Simulation summary

Calculations on a surface Rh atom (bonded to 9 Rh, and to Si of the adsorbate; 0.1 Å above the adsorbate-free surface's top heavy atom) beside intact adsorbed SiH2 on adsorbate-free Rh (111) facet (coverage 1.01 per nm²) with RPBE ΔSCF on r²SCAN+rVV10 geometries (remark: its lab check passed, but had no case like this; partly dissociated, with a bond stretched by over 18%; at best metastable, as a reacted form is lower) yield a Rh 3d5/2 binding energy (referenced to the Fermi level, calibrated to one measured line) of 306.96 eV and a binding energy offset of the rhodium 3d5/2 photoemission peak from the substrate's own peak of -0.26 eV.